DFT results

Crystal, Space group, Functional, λep
ThAu2Si2, I4/mmm, linear response in PBEsol, 0.42
LiTaB4, P6/mmm, linear response in PBEsol, 0.19